When orthorhombic Pt5 Ru1 Ti2 [Pbam, no. 55] is calculated with r²SCAN, the optical absorption per unit volume of a small spherical particle in water between 400 and 700 nm is 6.0 μm²/μm³ and the optical absorption per unit volume of a small spherical particle in water between 700 and 1350 nm is 2.8 μm²/μm³.

When hexagonal Cu2 Mg1 Zr1 [P63/mmc, no. 194] is calculated with r²SCAN, the mean Bader basin volume V_Bader of Mg is 6.2 Å3, the mean Bader basin volume V_Bader of Zr is 16.4 Å3 and the mean Bader basin volume V_Bader of Cu is 21.4 Å3.

We ran r²SCAN on tetragonal Cu2 Eu1 S4 Si1 [I-42m, no. 121] and found that its ΔEf is -1.02 eV/atom.

We ran r²SCAN on hexagonal N1 Zn1 Zr2 [P63/mmc, no. 194] and found that its bulk resistivity times mean free path along the axis where the product is largest is 32.0 ×10⁻¹⁶ Ω m².

We ran r²SCAN on monoclinic Au1 Pd5 Sc4 [C2/m, no. 12] and found that its shortest Sc–Pd distance is 2.69 angstrom, its shortest Pd–Au distance is 2.80 angstrom and its shortest Sc–Au distance is 2.80 angstrom.

We ran r2SCAN+rVV10 shifted to the HSE06 gap on monoclinic K2 Te4 Ti1 U1 [P2/m, no. 10] and found that its calculated absorption onset relative to the band gap is 0.22 eV, its direct absorption onset at α = 10 μm⁻¹ is 1.12 eV, its direct-transition absorption coefficient α(589 nm) is 5.8 per μm and its theoretical maximum power conversion efficiency of a 0.5 μm thick solar cell from direct absorption is 20.3 %.

When Pb4(CO3)Cl6·H2O [P21/m] is calculated with r2SCAN+rVV10, the principal component of the electric field gradient at the hydrogen site is 3.70 ×10²¹ V/m², the η of the EFG at H is 0.10, the modulus of the hydrogen nuclear quadrupole coupling e²Qq/h is 0.256 MHz, the highest NQR transition frequency for H is 0.198 MHz, the principal component of the electric field gradient at the carbon site is 2.87 ×10²¹ V/m² and the η of the EFG at C is 0.06.

When monoclinic Br1 Cs1 O3 U1 [P21/m, no. 11] is calculated with r2SCAN+rVV10, the elastic constant C11 is 52.5 GPa, the elastic constant C12 is 23.6 GPa, the elastic constant C13 is 13.2 GPa, the elastic constant C22 is 98.4 GPa, the elastic constant C23 is 12.1 GPa and the elastic constant C33 is 34.7 GPa.

We ran r2SCAN+rVV10 on monoclinic Ca1 La2 Te6 Y3 [C2/m, no. 12] and found that its density of electronic states at εF is 0.56 per eV per atom.

We ran r²SCAN on Bi6ZnO7(PO4)2 [C2] and found that its elastic constant C46 is 9.7 GPa.

When orthorhombic Ba1 Cd1 Sb2 Sr1 [Cmc21, no. 36] is calculated with r2SCAN+rVV10, the shear modulus μ is 21.1 GPa, the Young's modulus is 52.7 GPa, the Poisson's ratio ν is 0.25, the D_calc is 5.51 g cm⁻³, the inverse volume compressibility is 32.6 GPa and the elastic anisotropy (universal index) is 0.91.

When orthorhombic As1 C2 Hf4 [Cmcm, no. 63] is calculated with r²SCAN, the density of electronic states at εF is 0.25 per eV per atom.